Computed values

* amorphous Si₃N₄ film surface with NH₂ and NH site densities of 4.3 and 4.3 nm⁻², respectively, reaction NH2* + butanal → N=C4H8* + H2O, 1.16 nm² supercell: optB88-vdW//r²SCAN+rVV10 (remark: r2SCAN+rVV10 missed its lab check on barriers; its edge-sharing tetrahedra may be unusually reactive; one patch of a glass that a learned potential made; the slab has a lower form) transition-state energy relative to the adsorbed state 1.57 eV, transition-state energy relative to the separated reactants 0.78 eV
* beta-Ga₂O₃, C on the O site next to interstitial H, charge +1, on the O site with 3 Ga at 1.84 to 1.94 Å, atom: O with 1 H at 1.05 Å, 3 Ga at 1.91 to 2.13 Å and 1 O at 2.48 Å, 1.0 Å from the defect: r²SCAN ΔSCF (remark: such values missed their lab check) ΔEB(O 1s) relative to the same site in the perfect lattice 1.82 eV, O 1s core-level shift with respect to the site-averaged pristine bulk value 1.94 eV, O 1s BE shift due to initial-state effects, relative to the same lattice site in the pristine bulk 1.68 eV, ΔEB(O 1s) due to final-state effects (vs. the same site in the pristine host) 0.14 eV